First-principles data

According to DFT (r2SCAN), CrV (Imma) has a nearest neighbours (Cr–Cr) of 2.51 Å and a nearest neighbours (V–Cr) of 2.52 Å. At the DFT (r2SCAN) level, NdSeS (P21/c) shows a nearest neighbours (Se–Se) of 2.49 Å and a nearest neighbours (Nd–S) of 2.88 Å. According to DFT (r2SCAN), FeCr2 (P-1) has a nearest neighbours (Cr–Fe) of 2.53 Å and a nearest neighbours (Cr–Cr) of 2.54 Å. At the DFT (r2SCAN) level, GaAuNbTi (Pmmm) shows a nearest neighbours (Nb–Ga) of 2.80 Å and a nearest neighbours (Ti–Au) of 2.80 Å. At the r²SCAN+rVV10 level, Au2NaK3As2 (Pm) shows a nearest neighbours (Au–As) of 2.50 Å, a nearest neighbours (Na–As) of 3.12 Å, a nearest neighbours (K–As) of 3.23 Å and a nearest neighbours (K–Na) of 3.34 Å. At the DFT (r2SCAN) level, NbHfGeC (P-3m1) shows a nearest neighbours (Nb–C) of 2.21 Å, a nearest neighbours (Hf–C) of 2.27 Å and a nearest neighbours (Nb–Ge) of 2.75 Å. According to DFT (r2SCAN), MgAu6Zn (P4/mmm) has a nearest neighbours (Au–Au) of 2.86 Å, a nearest neighbours (Au–Zn) of 2.86 Å and a nearest neighbours (Mg–Au) of 2.89 Å. At the r²SCAN+rVV10 level, C7H2F4N2O (P21/c) shows a nearest neighbours (H–N) of 1.03 Å, a nearest neighbours (C–O) of 1.25 Å, a nearest neighbours (C–F) of 1.33 Å and a nearest neighbours (C–C) of 1.38 Å.